Simulation summary

GGA-PBEsol run on Nb₃Rh₇ [P1̄, triclinic], Nᵢ (q = 0), 30-atom supercell, Nb-rich conditions finished: defect formation energy = -0.35 eV
r²SCAN run on W₆Ag, slab cut parallel to the (110) plane, ~8 Å slab cut parallel to the {521} planes of the cubic parent structure finished: work function Φ = 4.01 eV
MACE-MPA-0 (machine-learned potential) run on Zr2In [C2/m] finished: Hill shear modulus = 39.90 GPa, Young's modulus (Voigt–Reuss–Hill average) = 105.1 GPa, polycrystalline Poisson's ratio ν (Hill average) = 0.317, polycrystalline P-wave velocity = 4.516 km s⁻¹, v_t (polycrystal) = 2.338 km s⁻¹, Debye temperature from elastic wave velocities = 275.8 K
PBEsol+DMFT run on Pt₄NiAu [P4/mmm, tetragonal], V_Pt (q = 0) (next to 4 Ni and 8 Pt), supercell size: 24 atoms finished: largest screened d-shell local moment in the paramagnetic phase = 0.363 μ_B, maximum equal-time d-shell moment = 1.035 μ_B
HSE run on Ti₂VSi₂Ge (010) surface [Cmmm, orthorhombic], 12.8 Å slab finished: mean density of states in a window of roughly ±0.2 eV centred on E_F = 0.387 states/eV per atom
r²SCAN run on Pd₂AsTe [P2₁/c, monoclinic] finished: mean density of states in a window of roughly ±0.4 eV centred on E_F = 0.457 states/eV per atom
SG4 run on Ti [P6/mmm], (10-11) surface, 11.4 Å film (remark: doubtful: it includes the strain energy of another functional's geometry) finished: surface energy = 2.26 J/m2 [experimental value: Ti (P63/mmc): mean surface energy 1.7 J/m²]
r²SCAN run on Ta2NbIn2S6 [C2], Te substituting for S, 1 in 18 (remark: doubtful: it includes the strain energy of another functional's geometry) finished: energy of substitution = 1.34 eV
DFT-LDA run on TaOCl2Br [C2/m], Se substituting for Cl (2-fold site), 1 in 12 finished: calculated energy gap between occupied and unoccupied states = 0.532 eV
r²SCAN run on Mg5CuZn4 [P4/mmm], neutral O interstitial, 40-atom cell finished: maximum host-atom displacement Δr_max = 0.442 Å
HISS run on V₂WTa₂C₅ [R3m, rhombohedral] finished: mean density of states in a window of roughly ±0.4 eV centred on E_F = 0.352 states/eV per atom
HSE12s run on W₃Mo₂S₁₀, W_Mo (q = 0) (site 1 of 2) in a sheet, supercell size: 30 atoms finished: CBM depth below vacuum = 4.00 eV